Simulation summary

Crystal  Case  Functional  Remark  Result
AlH2(dmap) adsorbed on Al/Cu-terminated η2-CuAl(001) (axes b < c < a)  dmap: 1-dimethylamino-2-propoxide  RPBE//rev-vdW-DF2  the same calculation in rev-vdW-DF2 missed its lab check  adsorption energy (negative if bound) -1.43 eV; formation energy (against Al(s), CH4(g), H2O(g), NH3(g) and H2(g)) 3.66 eV
NO adsorbed on Rh(111) precovered with 1.9 acac per nm²  1.57 nm² cell, acac: acetylacetonate  r2SCAN+rVV10//rev-vdW-DF2  the same calculation in rev-vdW-DF2 missed its lab check on clean surfaces; the slab's lower magnetic state isn't used  adsorption energy (negative if bound) -2.83 eV
Ta(NtBu)(NEt2)3 adsorbed on bare AlN(10-10)  coverage 0.59 per nm², intact  RPBE-D3//r2SCAN+rVV10  not checked against measurements; partly dissociated, with a bond stretched by over 18%  adsorption energy (negative if bound) -4.33 eV
HCOOH adsorbed on the (321) face of molybdenum with an existing adlayer of 1.8 acac/nm²  1.67 nm² cell, acac: acetylacetonate  optB88-vdW//rev-vdW-DF2  the same calculation in rev-vdW-DF2 missed its lab check on clean surfaces; the layer has a lower arrangement that the search missed  adsorption energy (negative if bound) -1.78 eV
HBr on a free-standing MoSe2 monolayer  coverage 0.66 per nm², intact  RPBE-D3//r2SCAN+rVV10  not checked against measurements  adsorption energy (negative if bound) -0.22 eV
AlH(CH3)I adsorbed on θ-CuAl2(101) (Al/Cu-terminated)  -  rev-vdW-DF2  this method missed its lab check  adsorption energy (negative if bound) -1.65 eV; formation energy (against Al(s), CH4(g), HI(g) and H2(g)) -1.55 eV
SiH3CH3 adsorbed on Ni/Si-terminated NiSi(111) precovered with 1.3 iPr-amd per nm²  1.54 nm² cell, iPr-amd: N,N'-diisopropylacetamidinate  optB88-vdW//rev-vdW-DF2  the same calculation in rev-vdW-DF2 missed its lab check on clean surfaces; an adsorbed state may be short-lived  adsorption energy (negative if bound) -0.58 eV
Pt(MeCp)Me3 adsorbed on fluorinated anatase TiO2(101), with 5.2 terminal F and 5.2 bridging F per nm²  coverage 0.86 per nm², intact  HSE06-D3//r2SCAN+rVV10  not checked against measurements; the program warned about an electronic state; the gap nearly closes, so it's sensitive to the cell and method  adsorption energy (negative if bound) -0.65 eV
Zr(NEtMe)4 adsorbed on 4H-SiC(0001), with one H on each top Si atom  coverage 0.64 per nm², intact  rev-vdW-DF2//r2SCAN+rVV10  not checked against measurements  adsorption energy (negative if bound) -0.58 eV
H2O adsorbed on Ru(0001) precovered with 2.0 CH2CHCHCH2 per nm²  1.02 nm² cell  r2SCAN+rVV10//rev-vdW-DF2  the same calculation in rev-vdW-DF2 missed its lab check on clean surfaces  adsorption energy (negative if bound) -0.54 eV; change in adsorption energy from the clean surface (positive if weaker) 0.20 eV
aniline adsorbed on bare amorphous HfO2  coverage 0.84 per nm², intact  r2SCAN+rVV10  not checked against measurements; one small patch, and a learned potential made the glass  adsorption energy (negative if bound) -2.13 eV
Si2Cl6 adsorbed on bare hexagonal La2O3(0001)  coverage 0.83 per nm², intact  r2SCAN+rVV10  not checked against measurements; at best metastable, as a reacted form is lower in r2SCAN+rVV10  adsorption energy (negative if bound) -2.15 eV
Ti(N(CH3)2)2Cl2 adsorbed on Si-terminated C54-TiSi2(111) precovered with 3.7 N(CH3)2 per nm²  1.36 nm² cell  rev-vdW-DF2  this method missed its lab check on clean surfaces  adsorption energy (negative if bound) -0.48 eV
Cl2 on Ge(100)(2×1) with a single OH and a single H on each dimer, the OH groups aligned on one side of the row  coverage 0.78 per nm², intact  HSE06-D3//r2SCAN+rVV10  not checked against measurements; at best metastable, as a reacted form is lower in r2SCAN+rVV10  adsorption energy (negative if bound) -0.37 eV
SiH3N(CH3)2 on Si-terminated tetragonal MoSi2(112) with 2.4 (CH3)3CN nm⁻² preadsorbed  1.65 nm² cell  r2SCAN+rVV10//rev-vdW-DF2  the same calculation in rev-vdW-DF2 missed its lab check on clean surfaces  adsorption energy (negative if bound) -0.39 eV
RuCp2 adsorbed on fluorinated bixbyite Y2O3(111), with 9.3 F per nm²  coverage 0.52 per nm², intact  r2SCAN+rVV10  not checked against measurements; one of several forms of this termination  adsorption energy (negative if bound) -0.64 eV
acetic acid adsorbed on fluorinated rutile GeO2(110), with 5.6 terminal F and 5.6 bridging F per nm²  coverage 0.93 per nm², intact  rev-vdW-DF2//r2SCAN+rVV10  not checked against measurements; depends on the slab's thickness; at best metastable, as a reacted form is lower in r2SCAN+rVV10  adsorption energy (negative if bound) -0.42 eV
Ir(hfac)(CO)2 adsorbed on Ir(111) precovered with 7.4 Si per nm²  1.61 nm² cell, hfac: hexafluoroacetylacetonate  optB88-vdW//rev-vdW-DF2  the same calculation in rev-vdW-DF2 missed its lab check on clean surfaces; the surface itself rearranges  adsorption energy (negative if bound) -3.48 eV; change in adsorption energy from the clean surface (positive if weaker) -0.64 eV
SiH3CH3 adsorbed on Si-terminated CoSi2(111) precovered with 2.7 Me-amd per nm²  1.49 nm² cell, Me-amd: N,N'-dimethylacetamidinate  optB88-vdW//rev-vdW-DF2  the same calculation in rev-vdW-DF2 missed its lab check on clean surfaces; the layer rearranges into a lower form than its reference; the layer has a lower arrangement that the search missed  adsorption energy (negative if bound) -0.59 eV
H2 adsorbed on Al/Ru-terminated RuAl(110)  -  r2SCAN+rVV10//rev-vdW-DF2  the same calculation in rev-vdW-DF2 missed its lab check; the slab's lower magnetic state isn't used  adsorption energy (negative if bound) -0.94 eV
CH3N(CH3)CHCH2 surface species on a NiAl(100) slab with aluminum termination  -  RPBE//rev-vdW-DF2  the same calculation in rev-vdW-DF2 missed its lab check  adsorption energy (negative if bound) -1.23 eV; formation energy (against CH4(g), NH3(g) and H2(g)) 3.83 eV
Zr(NMe2)4 adsorbed on Si(100)-(2×1), with one NH2 and one H on each dimer, and every NH2 on the same side of the row  coverage 0.85 per nm², intact  r2SCAN+rVV10  not checked against measurements  adsorption energy (negative if bound) -0.96 eV
MoI4 adsorbate on Si-terminated Mo3Si(110) bearing 5.9 I atoms nm⁻²  1.35 nm² cell  rev-vdW-DF2  this method missed its lab check on clean surfaces  adsorption energy (negative if bound) -0.52 eV